DFT results

PET-OMat-S (machine-learned potential) run on tetragonal Mg₂AuNi (space group P4/mmm, #123) finished: arithmetic mean of the Voigt and Reuss shear moduli = 26.23 GPa, VRH Young's modulus = 71.31 GPa, c11 = 135.9 GPa, c12 = 32.02 GPa, c13 = 83.58 GPa, c33 = 95.88 GPa
PET-OMat-S (machine-learned potential) run on monoclinic Na₂Ga₂OSe₃ (space group C2, #5) finished: volume per atom = 23.3 Å3/atom